Q: What does r2SCAN+rVV10 give for Fm-3m HfO2(111) on I-42d MgSiAs2(100)?
A: The interface separation energy is 0.881 J/m^2, the closest atomic contact across the interface is 1.70 Å and the interfacial dipole energy is -1.34 eV.

Q: What does r2SCAN+rVV10 give for Pm-3m NdB6(111) on P-6m2 MoP(0001)?
A: The interface separation energy is 3.35 J/m^2, the closest atomic contact across the interface is 2.12 Å and the contact potential difference Φ(NdB6) − Φ(MoP) is -0.111 eV.

Q: What does r2SCAN+rVV10 give for rhombohedral Sb2Te3 (0001) deposited on rhombohedral GeTe (11-20)?
A: The interface separation energy is 0.314 J/m^2, the closest atomic contact across the interface is 3.36 Å and the interfacial dipole energy is -0.0747 eV.

Task: estimate the r2SCAN+rVV10 result for cubic BaSe (100) deposited on cubic Si (100), fit 2.
Answer: interface separation energy 0.710 J/m^2, closest atomic contact across the interface 2.38 Å and interfacial dipole energy -2.21 eV

Q: What does r2SCAN+rVV10 give for hexagonal MoSe2 (0001) deposited on cubic PbSe (111)?
A: The interface separation energy is 0.272 J/m^2, the closest atomic contact across the interface is 3.31 Å and the interfacial dipole energy is 0.172 eV.

Q: What does r2SCAN+rVV10 give for hexagonal Mo2GaC (0001) deposited on hexagonal SrAgP (10-10) (remark: this method failed a lab check: work of separation)?
A: The interface separation energy is 2.76 J/m^2.

Task: estimate the r2SCAN+rVV10 result for orthorhombic ZrSi2 (001) deposited on monoclinic Gd3BiO3 (20-1) (remark: this method failed a lab check: work of separation).
Answer: interface separation energy 1.67 J/m^2

Task: estimate the r2SCAN+rVV10 result for rhombohedral CuAlO2 (01-12) deposited on orthorhombic Ca2SnO4 (111).
Answer: interface separation energy 1.23 J/m^2, closest atomic contact across the interface 1.85 Å and interfacial dipole energy 1.16 eV